We ran DFT-r2SCAN on CaAg3Si2 (Cmmm, #65) and found that its volumetric mass density is 6.224 g/cc, its mean nearest-neighbour distance is 2.746 Å, its a-axis lattice constant is 5.294 Å, its cell parameter along the b axis is 9.603 Å, its cell length c is 4.406 Å and its mean bond length between the Si site and its 8 nearest neighbours is 2.680 Å.
When TeSe2 (C2, #5) (-3% uniaxial strain along [010]) is calculated with r2SCAN+D3(BJ) (remark: without LO-TO splitting), the top zone-centre optical mode is 201 1/cm.
When V3Mo (P4/mmm, #123) is calculated with SevenNet-l3i5 (machine-learned potential), the polycrystalline shear modulus in the Voigt-Reuss-Hill approximation is 43.46 GPa, the isotropic Young's modulus in the Voigt–Reuss–Hill (VRH) scheme is 121.1 GPa, the single-crystal elastic constant C11 is 235.9 GPa, the single-crystal elastic constant C12 is 161.6 GPa, the single-crystal elastic constant C13 is 157.0 GPa and the single-crystal elastic constant C33 is 284.0 GPa.
We ran SevenNet-0 (machine-learned potential) on CaMg3Zn (I4mm, #107) and found that its enthalpy of formation is -0.08 eV/atom.
We ran B1WC on ordered Mg0.5Cd0.5Te0.5S0.5 (Pm, #6) and found that its calculated minimum direct energy gap is 2.003 eV.
We ran HSE12s on TiNiCuAl (F-43m) and found that its bulk modulus B0 is 160 GPa.
When ZnSiN2 (R3m) (at 3 GPa) is calculated with DFT-PBEsol, the lowest optical-branch frequency at the BZ center (negative for an imaginary mode) is 162.5 1/cm, the orientation-averaged phonon thermal conductivity at 300 K is 60.62 W/(m·K), the basal-plane (⊥ c) lattice thermal conductivity at T = 300 K is 68.01 W/(m·K), the κL along the c axis at 300 K is 45.85 W/(m·K) and the mean κ_lat of the monoisotopic crystal at T = 300 K is 70.68 W/(m·K).
When W3S5Te (Cm) is calculated with r2SCAN+D3(BJ), the calculated minimum direct energy gap is 1.254 eV.